First-principles data

Compound; Symmetry; System; Theory; Result
Fe10Si; -; slab cut parallel to the (100) plane, roughly 10 Å in thickness, outermost Fe sites occupied by Ru; optPBE-vdW; "electronic DOS in a window of about ±0.2 eV centered on the Fermi energy 1.100 states/eV per atom; degree of spin polarisation around E_F -3.74 %; largest on-site spin moment 2.613 μ_B"
(0001) SrCa8Pd6 surface; #148; film thickness 12.0 Å; HSE06; electronic DOS in a window of about ±0.2 eV centered on the Fermi energy 0.415 states/eV per atom